Simulation summary

crystal, space group, case, functional, remark, result
Ga7AlP3As5, Cm, -, PET-OMAD-S+D3(BJ) (machine-learned potential), -, formation energy per atom -0.31 eV atom⁻¹
WMo, Cmme, ε_biax = +1.5% in the (001) plane, SCAN, -, density of electronic states g(E) within roughly 0.2 eV on either side of the Fermi level 0.479 states/eV per atom; mean Fermi speed 8.278 10⁵ m/s
In6P5As, C222, "-2.4% biaxial strain in the (001) plane, other dimensions held", DFT (PBE), -, lowest q = 0 optical phonon frequency ν_opt (minus sign if imaginary) 52.96 cm-1
Zr3N2, R-3c, -, r2SCAN meta-GGA, -, density of electronic states g(E) within roughly 0.2 eV on either side of the Fermi level 0.391 states/eV per atom
CuScGaC2, P-4m2, -, DFT-LDA, -, formation energy per atom 0.60 eV atom⁻¹
Ca2ZrTiO6, Pmm2, -, DFT (PBE), -, V/N 13.8 Å³ per atom
TlIn3PAs3, Amm2, -, GFN1-xTB (tight binding), -, lowest q = 0 optical phonon frequency ν_opt (minus sign if imaginary) 22.29 cm-1
NaHgHBr2, Pmmm, P = 5 GPa, DFT (PBE), -, Voigt–Reuss–Hill shear modulus 10.22 GPa; Young's modulus (Voigt–Reuss–Hill average) 28.74 GPa
HfMn, Pm-3m, -, MACE-MPA-0 (machine-learned potential), without LO-TO splitting, ω_max(Γ) 168 cm-1
PbTi2SnO6, R32, -, DFT (PBE), -, V/N 12.4 Å³ per atom
Hf2Zr5CN6, Cm, ε_biax = +1.2% in the (001) plane, DFT (PBE), -, density of electronic states g(E) within roughly 0.4 eV on either side of the Fermi level 0.293 states/eV per atom
TiMoN2, P3m1, "(0001) biaxial strain, ε_∥ = -3%, ε_⊥ = 0", PET-OMat-S (machine-learned potential), -, E_strained − E_unstrained 41.25 meV atom⁻¹; avg. in-plane stress (+ = tension) -23.93 GPa